DFT results

NiSrSi2 (space group R3m)
functional: DFT-PBEsol
density of electronic states g(E) within roughly 0.2 eV on either side of the Fermi level: 0.387 states/eV per atom
Fermi velocity averaged over the Fermi surface: 4.269 10⁵ m/s
Voigt–Reuss–Hill shear modulus: 44.30 GPa
VRH-averaged elastic modulus E: 113.2 GPa
elastic constant C11: 175.2 GPa
elastic constant C12: 79.96 GPa